FeCo5Ga6 (C2/m), Cd substituting for Ga (next to 6 Co and 2 Fe), 1 in 12 / r²SCAN+SOC / substitutional energy 1.72 eV
Ga4NPAs2 (Amm2), Te substituting for As, 1 in 8 / LDA / calculated E_gap (HOMO-LUMO) 0.000 eV
orthorhombic PtGe, (110) slab, 6.2 Å slab / r²SCAN+SOC (remark: doubtful: it includes the strain energy of another functional's geometry) / surface energy γ 1.28 J/m2
tetragonal TiNb2Sb (P42/mmc), neutral Ti antisite on the Nb site (Ti_Nb), 32-atom supercell / MS0 / density of electronic states g(E) within roughly 0.4 eV on either side of the Fermi level 1.047 states/eV per atom
tetragonal Ti2GeO6 (P42/mnm), Sb-on-Ti substitution (Sb_Ti), 1/8 substitution / r2SCAN / substitutional energy 5.86 eV
rhombohedral LaYP2 (R-3m) / MS-PBEl (remark: doubtful: it includes the strain energy of another functional's geometry) / formation energy -1.68 eV per atom
MnTiF6 (Fm-3m), (001) surface, 7.9 Å film / PBEsol / magnetization M 0.62 μB/atom
rhombohedral ordered Mg0.2Hg0.4Zn0.4Te (R3m), (11-20) slab, 4.5 Å slab / HSE06 / surface energy γ 0.16 J/m2
rhombohedral YPt4GaAl2 (R-3m), neutral Al antisite on the Ga site (Al_Ga), 32-atom host supercell, chemical potentials taken from the elemental phases / PBEsol / E_f -0.93 eV
tetragonal Pt9AuCu2 (P4/mmm), neutral vacancy on the Au sublattice (V_Au), 48-atom host supercell, chemical potentials taken from the elemental phases / PBEsol / E_f 0.94 eV
GaAlP2 (P3m1), Pb substituting for Al (site 3 of 4), 1 in 16 / LDA (remark: doubtful: it includes the strain energy of another functional's geometry) / substitutional energy 2.62 eV
cubic K2NaCuF6 (Fm-3m), Hg-on-Cu substitution (Hg_Cu), 1/4 substitution / optB88-vdW (remark: doubtful: it includes the strain energy of another functional's geometry) / substitutional energy 1.49 eV
monoclinic ScGa3Al3N7 (Cm) / PBEsol / calculated largest spacing between adjacent energy levels near the Fermi level 2.694 eV / calculated E_gap (HOMO-LUMO) 2.694 eV
orthorhombic Sr4FeSbO8 (Cmmm), As-on-O substitution (As_O) (next to 1 Fe), 1/16 substitution / PBEsol (remark: not the ground state) / calculated largest spacing between adjacent energy levels near the Fermi level 0.333 eV / calculated E_gap (HOMO-LUMO) 0.333 eV
Pb2SeTe (Pmn21), (100) surface, 9.1 Å film / WC / EA 3.79 eV
Ba4AsBr5 (Immm), (100) surface, 9.7 Å film / WC / calculated bandgap 1.22 eV
orthorhombic Hf2VMo3Si3 (Amm2) / r2SCAN / average nearest-neighbor distance around V (CN = 11) 2.802 Å
WC-type ZrTe / HSE12 / density of electronic states g(E) within roughly 0.4 eV on either side of the Fermi level 0.120 states/eV per atom
hexagonal NbCrGaC (P63mc), Se-on-C substitution (Se_C), 1/8 substitution / r²SCAN+rVV10 / density of electronic states g(E) within roughly 0.4 eV on either side of the Fermi level 0.637 states/eV per atom
WPt4Cu3 (C2/m), neutral Pt vacancy, 32-atom cell, from the pure elements / PBEsol (remark: doubtful: it relaxed to a cell whose proportions differ from the given one's by over 8%) / E_f 2.35 eV
tetragonal Sc2SbTe (P4/mmm), (110) slab, 11.6 Å slab / r²SCAN+SOC / calculated bandgap 0.00 eV
beta-KSiH3 / MS0 / calculated largest spacing between adjacent energy levels near the Fermi level 2.994 eV / calculated E_gap (HOMO-LUMO) 2.994 eV
SrLaCu2As2 (P-3m1), (11-20) surface, 8.3 Å film / SG4 / WF 2.90 eV
orthorhombic CaAg2GeS4 (I222), (100) slab, 10.2 Å slab / BEEF-vdW / ionization energy 5.81 eV